{"compound": "tetragonal CrB", "method": "r2SCAN meta-GGA", "shear elastic modulus [GPa]": 243, "elastic modulus [GPa]": 563}
{"compound": "RbCaBi", "space_group": "P4/nmm", "method": "r2SCAN+rVV10", "shear elastic modulus [GPa]": 9.5, "elastic modulus [GPa]": 24.4}
{"compound": "KHg2TlAs2", "space_group": "P21/m", "method": "r2SCAN+rVV10", "shear elastic modulus [GPa]": 17.6, "elastic modulus [GPa]": 46.8}
{"compound": "LiMn2Rh5Sb2", "space_group": "R3m", "method": "r2SCAN meta-GGA", "shear elastic modulus [GPa]": 53, "elastic modulus [GPa]": 145}
{"compound": "SrTb2Mg2", "space_group": "I4/mmm", "method": "DFT (PBE)", "shear elastic modulus [GPa]": 17, "elastic modulus [GPa]": 44}
{"compound": "Lu2CTe", "space_group": "P63/mmc", "method": "r2SCAN meta-GGA", "shear elastic modulus [GPa]": 70, "elastic modulus [GPa]": 170}
{"compound": "PbFCl-type EuOCl", "space_group": "P4/nmm", "method": "r2SCAN meta-GGA", "shear elastic modulus [GPa]": 37, "elastic modulus [GPa]": 94}
{"compound": "YNi2Ge2", "space_group": "I4/mmm", "method": "r2SCAN meta-GGA", "shear elastic modulus [GPa]": 55, "elastic modulus [GPa]": 145}
{"compound": "Ni2RhPtZn4", "space_group": "I4/mmm", "method": "r2SCAN meta-GGA", "shear elastic modulus [GPa]": 74, "elastic modulus [GPa]": 196}
{"compound": "BiInO3", "space_group": "Pna21", "method": "r2SCAN+rVV10", "shear elastic modulus [GPa]": 50, "elastic modulus [GPa]": 131}
{"compound": "TaCrSi", "space_group": "Pnma", "system": "ISPIN = 1", "method": "r2SCAN meta-GGA", "shear elastic modulus [GPa]": 111, "elastic modulus [GPa]": 288}
{"compound": "YAlF6", "space_group": "Fm-3m", "method": "r2SCAN meta-GGA", "shear elastic modulus [GPa]": 43.8, "elastic modulus [GPa]": 115}
{"compound": "CeTa3N5", "space_group": "Cmcm", "method": "DFT (PBE)", "shear elastic modulus [GPa]": 118.7, "elastic modulus [GPa]": 305}
{"compound": "RuBe3", "space_group": "Pm-3m", "method": "r2SCAN meta-GGA", "shear elastic modulus [GPa]": 49, "elastic modulus [GPa]": 135}
{"compound": "rhombohedral perovskite BiAlO3", "method": "r2SCAN meta-GGA", "shear elastic modulus [GPa]": 72, "elastic modulus [GPa]": 183}
{"compound": "MoTcRuZn", "space_group": "P4/nmm", "method": "r2SCAN meta-GGA", "shear elastic modulus [GPa]": 84, "elastic modulus [GPa]": 227}
{"compound": "ordered PtHg0.5Zn0.5", "space_group": "P4/mmm", "method": "r2SCAN meta-GGA", "shear elastic modulus [GPa]": 45, "elastic modulus [GPa]": 125}
{"compound": "LuIr2", "space_group": "Fd-3m", "method": "r2SCAN meta-GGA", "shear elastic modulus [GPa]": 101.4, "elastic modulus [GPa]": 265}
{"compound": "Ta2Re2Ga", "space_group": "R-3m", "method": "r2SCAN meta-GGA", "shear elastic modulus [GPa]": 112, "elastic modulus [GPa]": 291}
{"compound": "CsAg2Sb", "space_group": "I41/amd", "method": "r2SCAN meta-GGA", "shear elastic modulus [GPa]": 5, "elastic modulus [GPa]": 15}
{"compound": "KPd2SiTe4", "space_group": "I-42m", "method": "r2SCAN meta-GGA", "shear elastic modulus [GPa]": 13, "elastic modulus [GPa]": 34}
{"compound": "Re2Ni3Ir4", "space_group": "P4/mmm", "method": "r2SCAN meta-GGA", "shear elastic modulus [GPa]": 164, "elastic modulus [GPa]": 422}
{"compound": "Lu2CrFeSi4", "space_group": "Amm2", "method": "r2SCAN meta-GGA", "shear elastic modulus [GPa]": 76, "elastic modulus [GPa]": 190}
{"compound": "Th2(CN2)N2", "space_group": "P-1", "method": "r2SCAN+rVV10", "shear elastic modulus [GPa]": 50, "elastic modulus [GPa]": 133}